First-principles data

We ran DFT-HSE06 on ThRuH6 in R-3m and found that its theoretical least direct gap is 3.62 eV, its theoretical band gap with spin-orbit coupling is 3.23 eV and its theoretical least direct gap with spin-orbit coupling is 3.60 eV.